{"formula": "amorphous InGaZnO4", "case": "O atom (of a hydroxyl; neighbours Zn at 2.07 Å (which has 5 O), Zn at 2.09 Å (5 O), In at 2.26 Å (7 O); H at 0.988 Å; 0.99 Å from the defect) at interstitial H (charge +1; as a hydroxyl; nearest metals Zn at 2.2 Å, Zn at 2.4 Å, Zn at 2.7 Å, In at 2.7 Å and In at 2.9 Å), 1 eV broadening, energy scale calibrated to ZnO's measured peak", "xc": "r2SCAN with a full core hole", "remark": "such values missed their lab check; a learned potential made the glass", "O K-edge onset energy (σ = 0.25 Mb) [eV]": 533.88, "intensity-weighted mean energy of the O K-edge absorption (528–548 eV) [eV]": 539.72, "X-ray energy at which the O K-edge absorption has its only peak [eV]": 538.6}